Simulation summary

L21 AlZrCu2, single-crystalline, (110) top surface, in-plane current with I ⟂ [1-10], specularity parameter p = 0 at all surfaces by r2SCAN + a Boltzmann size-effect model (remark: not checked against measurements; its bulk resistivity comes from a calculation that missed its lab check) => thin-film resistivity at 295 K and 5 nm thickness 24.9 μΩ·cm, thin-film resistivity at 295 K and 10 nm thickness 21.1 μΩ·cm, thin-film resistivity at 295 K and 20 nm thickness 19.0 μΩ·cm
L12 Rh3Ta, single-crystalline, (001) top surface, in-plane current with I ⟂ [100], specularity parameter p = 0 at all surfaces by r2SCAN + a Boltzmann size-effect model (remark: not checked against measurements; its bulk resistivity comes from a calculation that missed its lab check) => thin-film resistivity at 295 K and 5 nm thickness 18.0 μΩ·cm, thin-film resistivity at 295 K and 10 nm thickness 13.3 μΩ·cm, thin-film resistivity at 295 K and 20 nm thickness 10.7 μΩ·cm
rock-salt NbC, single-crystalline, specularity parameter p = 0, average over crystal orientations by r2SCAN + a Boltzmann size-effect model (remark: not checked against measurements; its bulk resistivity comes from a calculation that missed its lab check) => thin-film resistivity at 295 K and 5 nm thickness 31.5 μΩ·cm, thin-film resistivity at 295 K and 10 nm thickness 27.8 μΩ·cm, thin-film resistivity at 295 K and 20 nm thickness 26.1 μΩ·cm, thin-film resistivity at 295 K and 50 nm thickness 25.1 μΩ·cm
TaB (Cmcm), (110) top surface, current along [001], single crystal with fully diffuse surfaces by r2SCAN + a Boltzmann size-effect model (remark: not checked against measurements; its bulk resistivity comes from a calculation that missed its lab check) => thin-film resistivity at 295 K and 5 nm thickness 20.5 μΩ·cm, thin-film resistivity at 295 K and 10 nm thickness 14.4 μΩ·cm, thin-film resistivity at 295 K and 20 nm thickness 11.1 μΩ·cm
FeB-type HfSi, single-crystalline, (011) top surface, in-plane current with I ⟂ [01-1], specularity parameter p = 0 at all surfaces by r2SCAN + a Boltzmann size-effect model (remark: not checked against measurements; its bulk resistivity comes from a calculation that missed its lab check) => thin-film resistivity at 295 K and 5 nm thickness 50.5 μΩ·cm, thin-film resistivity at 295 K and 10 nm thickness 35.3 μΩ·cm, thin-film resistivity at 295 K and 20 nm thickness 26.8 μΩ·cm
Pb (Fm-3m), averaged over orientations, single crystal with fully diffuse surfaces by r2SCAN + a Boltzmann size-effect model (remark: the phonons aren't converged; the lattice has imaginary phonons at 295 K in one or more functionals) => thin-film resistivity at 295 K and 5 nm thickness 26.1 μΩ·cm, thin-film resistivity at 295 K and 10 nm thickness 21.9 μΩ·cm, thin-film resistivity at 295 K and 20 nm thickness 19.7 μΩ·cm, thin-film resistivity at 295 K and 50 nm thickness 18.6 μΩ·cm
tetragonal YC2 (I4/mmm), averaged over orientations, single crystal with fully diffuse surfaces by r2SCAN + a Boltzmann size-effect model (remark: not checked against measurements; its bulk resistivity comes from a calculation that missed its lab check) => thin-film resistivity at 295 K and 5 nm thickness 25.6 μΩ·cm, thin-film resistivity at 295 K and 10 nm thickness 20.3 μΩ·cm, thin-film resistivity at 295 K and 20 nm thickness 17.5 μΩ·cm, thin-film resistivity at 295 K and 50 nm thickness 15.9 μΩ·cm
ZrSi2-type LuGe2, single-crystalline, (111) top surface, in-plane current with I ⟂ [10-1], specularity parameter p = 0 at all surfaces by r2SCAN + a Boltzmann size-effect model (remark: not checked against measurements; its bulk resistivity comes from a calculation that missed its lab check) => thin-film resistivity at 295 K and 5 nm thickness 72.1 μΩ·cm, thin-film resistivity at 295 K and 10 nm thickness 58.3 μΩ·cm, thin-film resistivity at 295 K and 20 nm thickness 51.4 μΩ·cm
CaCo2Si2 (I4/mmm), (101) top surface, current in that plane and perpendicular to [010], single crystal with fully diffuse surfaces by r2SCAN + a Boltzmann size-effect model (remark: not checked against measurements; its bulk resistivity comes from a calculation that missed its lab check) => thin-film resistivity at 295 K and 5 nm thickness 21.7 μΩ·cm, thin-film resistivity at 295 K and 10 nm thickness 15.3 μΩ·cm, thin-film resistivity at 295 K and 20 nm thickness 11.9 μΩ·cm
Cu3Au-type Ir3Sc, single-crystalline, (111) top surface, in-plane current with I ⟂ [10-1], specularity parameter p = 0 at all surfaces by r2SCAN + a Boltzmann size-effect model (remark: not checked against measurements; its bulk resistivity comes from a calculation that missed its lab check) => thin-film resistivity at 295 K and 5 nm thickness 27.7 μΩ·cm, thin-film resistivity at 295 K and 10 nm thickness 24.4 μΩ·cm, thin-film resistivity at 295 K and 20 nm thickness 22.7 μΩ·cm
Os2LuSi2 (I4/mmm), single-crystalline, specularity parameter p = 0, average over crystal orientations by PBEsol + a Boltzmann size-effect model (remark: not checked against measurements; its bulk resistivity comes from a calculation that missed its lab check) => thin-film resistivity at 295 K and 5 nm thickness 28.1 μΩ·cm, thin-film resistivity at 295 K and 10 nm thickness 22.5 μΩ·cm, thin-film resistivity at 295 K and 20 nm thickness 19.6 μΩ·cm, thin-film resistivity at 295 K and 50 nm thickness 17.9 μΩ·cm
Pt2MgCa2 (Immm), single-crystalline, (111) top surface, I ∥ [1-10], specularity parameter p = 0 at all surfaces by r2SCAN + a Boltzmann size-effect model (remark: not checked against measurements; its bulk resistivity comes from a calculation that missed its lab check) => thin-film resistivity at 295 K and 5 nm thickness 24.0 μΩ·cm, thin-film resistivity at 295 K and 10 nm thickness 16.5 μΩ·cm, thin-film resistivity at 295 K and 20 nm thickness 12.4 μΩ·cm
Al3Ni5 (Cmmm), (111) surface on top, [1-10] current flow, single-crystal, purely diffuse surfaces, a the shorter of the a and b axes by r2SCAN + a Boltzmann size-effect model (remark: not checked against measurements; its bulk resistivity comes from a calculation that missed its lab check) => thin-film resistivity at 295 K and 5 nm thickness 29.3 μΩ·cm, thin-film resistivity at 295 K and 10 nm thickness 22.4 μΩ·cm, thin-film resistivity at 295 K and 20 nm thickness 18.7 μΩ·cm
Ti3SiC2 (P6_3/mmc), single-crystalline, specularity parameter p = 0, average over crystal orientations by PBEsol + a Boltzmann size-effect model (remark: not checked against measurements; its bulk resistivity comes from a calculation that missed its lab check) => thin-film resistivity at 295 K and 5 nm thickness 31.2 μΩ·cm, thin-film resistivity at 295 K and 10 nm thickness 23.6 μΩ·cm, thin-film resistivity at 295 K and 20 nm thickness 19.5 μΩ·cm, thin-film resistivity at 295 K and 50 nm thickness 17.1 μΩ·cm
tr6-CaSi2, single-crystalline, (0001) top surface, in-plane current with I ⟂ [11-20], specularity parameter p = 0 at all surfaces by r2SCAN + a Boltzmann size-effect model (remark: not checked against measurements; its bulk resistivity comes from a calculation that missed its lab check) => thin-film resistivity at 295 K and 5 nm thickness 42.8 μΩ·cm, thin-film resistivity at 295 K and 10 nm thickness 35.9 μΩ·cm, thin-film resistivity at 295 K and 20 nm thickness 31.9 μΩ·cm
epsilon-Cu3Sn (Pmmn), averaged over orientations, single crystal with fully diffuse surfaces, with the a axis shorter than b by r2SCAN + spin-orbit coupling + a Boltzmann size-effect model (remark: not checked against measurements; its bulk resistivity comes from a calculation that missed its lab check) => thin-film resistivity at 295 K and 5 nm thickness 15.3 μΩ·cm, thin-film resistivity at 295 K and 10 nm thickness 11.0 μΩ·cm, thin-film resistivity at 295 K and 20 nm thickness 8.64 μΩ·cm, thin-film resistivity at 295 K and 50 nm thickness 7.17 μΩ·cm
B2 RuSc (Pm-3m), single-crystalline, (001) top surface, I ∥ [100], specularity parameter p = 0 at all surfaces by r2SCAN + a Boltzmann size-effect model (remark: not checked against measurements; its bulk resistivity comes from a calculation that missed its lab check) => thin-film resistivity at 295 K and 5 nm thickness 10.2 μΩ·cm, thin-film resistivity at 295 K and 10 nm thickness 8.54 μΩ·cm, thin-film resistivity at 295 K and 20 nm thickness 7.62 μΩ·cm
Ni2In3 (P-3m1), (10-10) top surface, current in that plane and perpendicular to [-12-10], single crystal with fully diffuse surfaces by r2SCAN + a Boltzmann size-effect model (remark: not checked against measurements; its bulk resistivity comes from a calculation that missed its lab check) => thin-film resistivity at 295 K and 5 nm thickness 21.7 μΩ·cm, thin-film resistivity at 295 K and 10 nm thickness 16.4 μΩ·cm, thin-film resistivity at 295 K and 20 nm thickness 13.2 μΩ·cm
half-Heusler MgAuSn (F-43m), averaged over orientations, single crystal with fully diffuse surfaces by r2SCAN + a Boltzmann size-effect model (remark: not checked against measurements; its bulk resistivity comes from a calculation that missed its lab check) => thin-film resistivity at 295 K and 5 nm thickness 18.2 μΩ·cm, thin-film resistivity at 295 K and 10 nm thickness 13.1 μΩ·cm, thin-film resistivity at 295 K and 20 nm thickness 10.2 μΩ·cm, thin-film resistivity at 295 K and 50 nm thickness 8.41 μΩ·cm
A15 Mo3Si (Pm-3n), single-crystalline, (001) top surface, I ∥ [100], specularity parameter p = 0 at all surfaces by r2SCAN + a Boltzmann size-effect model (remark: not checked against measurements; its bulk resistivity comes from a calculation that missed its lab check) => thin-film resistivity at 295 K and 5 nm thickness 23.2 μΩ·cm, thin-film resistivity at 295 K and 10 nm thickness 18.0 μΩ·cm, thin-film resistivity at 295 K and 20 nm thickness 15.3 μΩ·cm
In2PdLi (Fm-3m), single-crystalline, (001) top surface, I ∥ [110], specularity parameter p = 0 at all surfaces by r2SCAN + a Boltzmann size-effect model (remark: not checked against measurements; its bulk resistivity comes from a calculation that missed its lab check) => thin-film resistivity at 295 K and 5 nm thickness 19.0 μΩ·cm, thin-film resistivity at 295 K and 10 nm thickness 14.6 μΩ·cm, thin-film resistivity at 295 K and 20 nm thickness 12.1 μΩ·cm
rock-salt TiC (Fm-3m), single-crystalline, (111) top surface, in-plane current with I ⟂ [10-1], specularity parameter p = 0 at all surfaces by r2SCAN + a Boltzmann size-effect model (remark: not checked against measurements; its bulk resistivity comes from a calculation that missed its lab check) => thin-film resistivity at 295 K and 5 nm thickness 36.5 μΩ·cm, thin-film resistivity at 295 K and 10 nm thickness 24.7 μΩ·cm, thin-film resistivity at 295 K and 20 nm thickness 18.1 μΩ·cm
Ti2Rh (I4/mmm), averaged over orientations, single crystal with fully diffuse surfaces by RPBE + a Boltzmann size-effect model (remark: not checked against measurements; its bulk resistivity comes from a calculation that missed its lab check) => thin-film resistivity at 295 K and 5 nm thickness 27.1 μΩ·cm, thin-film resistivity at 295 K and 10 nm thickness 19.9 μΩ·cm, thin-film resistivity at 295 K and 20 nm thickness 15.9 μΩ·cm, thin-film resistivity at 295 K and 50 nm thickness 13.5 μΩ·cm
Cu2CaSi2 (I4/mmm), single-crystalline, specularity parameter p = 0, average over crystal orientations by PBEsol + a Boltzmann size-effect model (remark: not checked against measurements; its bulk resistivity comes from a calculation that missed its lab check) => thin-film resistivity at 295 K and 5 nm thickness 19.7 μΩ·cm, thin-film resistivity at 295 K and 10 nm thickness 14.3 μΩ·cm, thin-film resistivity at 295 K and 20 nm thickness 11.3 μΩ·cm, thin-film resistivity at 295 K and 50 nm thickness 9.51 μΩ·cm